{"formula": "underdense amorphous InGaZnO4 of density 4.75 g/cm³", "case": "Ga atom (bonded to 4 O at 1.82 to 1.90 Å), sample 8, generated by quenching, no defect introduced", "xc": "LAK on r²SCAN geometries", "remark": "such values missed their lab check; a learned potential made the glass", "⁷¹Ga C_Q [MHz]": -19.5}